Q: What does r²SCAN give for Au₃Nb (space group Pmmn)?
A: The shear modulus G is 60 GPa and the tensile modulus is 162 GPa.

Task: estimate the r²SCAN result for GaHg₂AgSe₄ (space group I4̄2m).
Answer: shear modulus G 15 GPa and tensile modulus 42 GPa

Task: estimate the r²SCAN result for Ti₂LiO₄ (space group C2/m).
Answer: shear modulus G 68 GPa and tensile modulus 179 GPa

Q: What does r²SCAN+rVV10 give for GaTiTaO6 (space group P42nm)?
A: The shear modulus G is 116 GPa and the tensile modulus is 299 GPa.